Simulation summary

Formula	System	Theory	Remark	Result
otherwise H-covered 4H-SiC(000-1) with bilayer steps	reaction N2(g) → N2* (addition to dangling bonds; one N atom bonds to each site) at two neighbouring atoms of a step's edge (bare Si and bare Si), 2.62 nm² cell	r2SCAN+rVV10	its electronic state is in doubt	TS bond distance N-Si, shorter of the two bonds formed in the reaction 2.31 Å; TS bond distance N-Si, longer of the two bonds formed in the reaction 4.52 Å; lower bound on the size of the imaginary frequency along the reaction coordinate at the TS 138 cm⁻¹
amorphous Si3N4 film surface with NH2 and NH site densities of 4.3 and 4.3 nm⁻², respectively	reaction BuNH2 → C4H11N* (in which the surface's N-Si bond parts; BuNH2 = butylamine), in-plane cell area 1.16 nm²	r2SCAN+rVV10	one patch of a glass that a learned potential made; the slab has a lower form	N–Si separation at the saddle point for the bond that forms 2.24 Å; N–Si separation at the saddle point for the bond that breaks 2.35 Å; lower bound for the imaginary normal-mode frequency of the first-order saddle point 167 cm⁻¹; ZPE(TS) − ZPE(separated reactants) 0.07 eV
otherwise H-covered Si(110)	reaction NH3(g) → NH2* + H* (dissociative adsorption) at two top atoms that surface each other across a trough (bare Si and bare Si), 1.25 nm² cell	r2SCAN+rVV10	-	TS distance between the N and Si atoms that become bonded 1.85 Å; TS distance between the H and Si atoms that become bonded 1.87 Å; transition-state interatomic distance of the N–H bond broken in the reaction 1.34 Å; lower bound on the size of the imaginary frequency along the reaction coordinate at the TS 1203 cm⁻¹